DFT results

Crystal & Symmetry & System & Theory & Remark & Result \\
\hline
α-GaN & - & gallium–calcium defect pair (Ga_i–Ca_Ga) & DFT-HSE06 & - & metastable transition level above valence band (+1/0) 2.61 eV; metastable transition level below conduction band (+1/0) 0.59 eV \\
HfZrO4 & Pc & Mg on Hf's site next to Mg on Hf's site, an ordered alloy & DFT-HSE06 & the host may rearrange around Mg_Hf–Mg_Hf(0) & metastable transition level above valence band (0/-1) 1.56 eV; metastable transition level below conduction band (0/-1) 4.02 eV \\
GaInO4Zn & #10 & nitrogen–nitrogen defect pair (NO–NO), ordered mixed crystal & DFT-HSE06 & - & metastable transition level above valence band (+1/0) 2.21 eV; metastable transition level below conduction band (+1/0) 0.77 eV; metastable transition level above valence band (0/-1) 2.09 eV; metastable transition level below conduction band (0/-1) 0.89 eV \\
m-HfO2 & - & nitrogen–nitrogen defect pair (NO–NO) & DFT-HSE06 & - & metastable transition level above valence band (+1/0) 2.96 eV; metastable transition level below conduction band (+1/0) 2.73 eV; metastable transition level above valence band (0/-1) 2.93 eV; metastable transition level below conduction band (0/-1) 2.75 eV; metastable transition level above valence band (-1/-2) 1.95 eV; metastable transition level below conduction band (-1/-2) 3.74 eV \\
monoclinic O2Zr & #14 & gallium–calcium defect pair (GaZr–CaZr) & DFT-r2SCAN & - & metastable transition level above valence band (-2/-3) 0.96 eV \\
α-Al2O3 & R-3c & interstitial O & DFT-r2SCAN & - & metastable transition level above valence band (0/-1) 3.72 eV; metastable transition level above valence band (-1/-2) 3.16 eV \\
beta-Ga2O3 & C2/m & Cl on O's site next to S on O's site & DFT-HSE06 & - & metastable transition level above valence band (+4/+3) 0.36 eV; metastable transition level below conduction band (+4/+3) 3.83 eV; metastable transition level above valence band (+3/+2) 1.89 eV; metastable transition level below conduction band (+3/+2) 2.30 eV; metastable transition level above valence band (+2/+1) 0.79 eV; metastable transition level below conduction band (+2/+1) 3.40 eV \\